Task: estimate the r²SCAN+rVV10 result for a gain peak (mostly the bend of OH bonded to Si) in the infrared difference spectrum (after less before, reacting groups only, field normal to the surface, 20 cm-1 line width) of the step O-H* + SiMe2(NMe2)2 → O-SiMe2(NMe2)* + HNMe2 on hydroxylated α-cristobalite SiO2(101) (single silanols, 4.9 OH/nm²) (1.6 nm² cell) (remark: not checked against measurements; the product may have lower forms).
Answer: IR intensity gain per cell, expressed as a single line of equal peak height 69 km/mol